Computed values

formula; symmetry; method; energy above the ground-state hull [meV per atom]; cohesive energy E_c [eV atom⁻¹]; volumetric mass density [g/cm³]; lab value
wurtzite GaAs; P63mc, hexagonal; r²SCAN; 11; 3.30; 5.28; "GaAs (F-43m): cohesive energy 651 kJ/mol (298 K, from formation enthalpies); GaAs (zincblende, F-43m): density 5.317 g/cm³ (300 K)"